DFT-HSE06 gives a neutral cadmium-on-tellurium antisite defect in hexagonal cadmium(II) telluride (36-atom cell) a theoretical E_gap (HOMO-LUMO) of 0.133 eV.
WC predicts that SnSi3 (P-4m2) has a theoretical E_gap (HOMO-LUMO) of 0.121 eV.
PBEsol+D3(BJ) gives chlorine at the sulfur position (site 3 of 3) in Mg4S3Te (P3m1, No. 156) (16.7% Cl) a theoretical E_gap (HOMO-LUMO) of 0.000 eV.
DFT-PBEsol gives nitrogen at the oxygen position in HgPbO3 (R-3c, No. 167) (8.33% N) a theoretical E_gap (HOMO-LUMO) of 0.000 eV.
DFT (LDA) predicts that Al3BiAsSb (P3m1) has a theoretical E_gap (HOMO-LUMO) of 0.084 eV.
r2SCANh predicts that nitrogen at the carbon position (site 2 of 3) in moissanite-6H (carborundum) (4.17% N) has a theoretical E_gap (HOMO-LUMO) of 0.000 eV.
revPBE gives Bi substituting for W in a sheet of WTe2 (under -0.75% of biaxial strain in its plane, 14.3% Bi) (remark: doubtful: the moment doesn't fit the electron count, so bands are partly filled on this k-mesh) a theoretical E_gap (HOMO-LUMO) of 0.000 eV.
PBE+D3(BJ) gives the neutral nitrogen interstitial in Au2P3 (C2/m, No. 12) (30-atom cell) a theoretical E_gap (HOMO-LUMO) of 0.000 eV.
DFT (LDA) gives Ge13Si (R3m) a theoretical E_gap (HOMO-LUMO) of 0.000 eV.
DFT-PBEsol predicts that the neutral copper interstitial in Ge2BiSb3Te8 (P1, No. 1) (28-atom cell) has a theoretical E_gap (HOMO-LUMO) of 0.000 eV.
HSE06@PBE predicts that nitrogen at the oxygen position (4-fold site) in lithium metaborate (P21/c, No. 14) (1 in 16) has a theoretical E_gap (HOMO-LUMO) of 3.410 eV, a net magnetic moment of the simulation cell (spin only) of 1 μ_B and a largest atomic spin magnetic moment of 0.301 μ_B.
DFT-HSE06 gives antimony at the sulfur position in a sheet of indium(II) sulfide (12.5% Sb) (remark: doubtful: the step to a band edge, which was taken from another method's bands, may not hold here) a theoretical E_gap (HOMO-LUMO) of 0.019 eV.